First-principles data

Formula & Symmetry & Method & Y RMS displacement per axis at 0 K [Å] & Nb RMS displacement per axis at 0 K [Å] & O RMS displacement per axis at 0 K [Å] \\
\hline
monoclinic YNbO4 & P2/c, monoclinic & r2SCAN & 0.034 & 0.032 & 0.055 \\